| Compound | Space group | Theory | net magnetization [μ_B/atom] |
|---|---|---|---|
| Na2MnRuO6 | P21/c | r²SCAN+U | 0.1 |
| Sc₃FeSi₃ | #62 | r2SCAN | 0.0 |
| Y2VO5 | C2/c | r²SCAN+U | 0.1 |
| RbCoH₃ | #194 | r2SCAN | 0.0 |